Simulation summary

RbPbSbBr2Cl4 in C2 by r2SCAN meta-GGA => CBM effective mass 0.78 m₀
Mg2Hg3S4Te in R3m by HSE06 hybrid DFT => CBM effective mass 0.12 m₀
MgP4O8 in P-1 by OFR2 (remark: doubtful) => CBM effective mass 7.24 m₀
Cu2CdSiSe2Te2 in Fmm2 by r2SCAN meta-GGA => CBM effective mass 0.10 m₀
LiHfPdGa in F-43m by DFT (PBEsol) => CBM effective mass 1.07 m₀
KVBr5Cl in Imm2 by r2SCAN meta-GGA (remark: doubtful) => CBM effective mass 2.07 m₀
PdGeF6 in R-3m by r2SCAN meta-GGA (remark: doubtful: it relaxed to a cell whose proportions differ from the given one's by over 8%) => CBM effective mass 0.94 m₀
CdMg3S3Se in R3m by DFT (PBEsol) => CBM effective mass 0.21 m₀
In2Ga2S3Se in P3m1 by r2SCAN+D3(BJ) => CBM effective mass 0.19 m₀
magnesium cadmium zinc telluride MgCdZn2Te4 in Amm2 by DFT-LDA => CBM effective mass 0.09 m₀
Mg2Zn2CdS2Te3 in Cm by DFT-LDA => CBM effective mass 0.12 m₀
GaBP2 in R3m by OFR2 => CBM effective mass 0.32 m₀
ZrGe2O6 in P-31m by DFT-LDA (remark: doubtful) => CBM effective mass 0.78 m₀
sodium indium iodide Na2InI3 in Immm by DFT-LDA (remark: doubtful) => CBM effective mass 0.35 m₀
beryllium mercury zinc sulfide Be2HgZnS4 in P3m1 by DFT (PBEsol) => CBM effective mass 0.24 m₀
Tl2InH3F6 in C2/m by DFT (PBEsol) => CBM effective mass 0.58 m₀